Crystal, Space group, Case, Method, Calculated smallest direct gap [eV]
Al4SnO8, No. 12, +1.5% equibiaxial strain in (001), r2SCAN, 4.250
NaMgAs, No. 129, -1.5% equibiaxial strain in (001), PBE0, 2.492